atomic Al adsorbed on Al-terminated θ-CuAl2(001) by rev-vdW-DF2 => shortest adsorbate-to-substrate Al–Cu bond distance 2.69 angstrom, nearest-neighbor distance from adsorbate Al to surface Al 2.70 angstrom
AlCl₃/Cu(111) adsorption system by rev-vdW-DF2 => shortest adsorbate-to-substrate Al–Cu bond distance 2.50 angstrom, shortest adsorbate-to-substrate Cl–Cu bond distance 2.60 angstrom, length of the longest Al-Cl bond within the adsorbed species 2.20 angstrom